Simulation summary

crystal, space group, system, functional, result
M'-type LuTaO4, -, +1% equibiaxial strain in (100), BEEF-vdW, electron effective mass 2.16 m0
USbBi, P4/nmm, -, DFT-LDA, DOS near EF (about ±0.4 eV) 2.329 states/eV per atom; maximum local spin moment 1.920 μ_B